DFT results

formula & space group & functional & result \\
\hline
orthorhombic CaPbO3 & - & r2SCAN shifted to the HSE06 gap & refractive index at 589 nm (along a) 2.56; refractive index at 589 nm (along b) 2.76; refractive index at 589 nm (along c) 2.52 \\
NaCuSc2Cl8 & #2 & r2SCAN + spin-orbit coupling & valence spin splitting 0.00 meV; valence spin splitting coefficient α 0.00 eV Å; conduction spin splitting 0.00 meV; conduction spin splitting coefficient α 0.00 eV Å \\
YPd2GeSi & #129 & DFT-r2SCAN & reflectance (450 nm) 42 %; reflectance (550 nm) 50 %; reflectance (633 nm) 64 %; reflectance (650 nm) 64 % \\
Nb2Pd3Cu & #123 & DFT-r2SCAN & width of hyperbolic range 0.00 eV; mean interband ε2 from 800 to 2500 nm 56 \\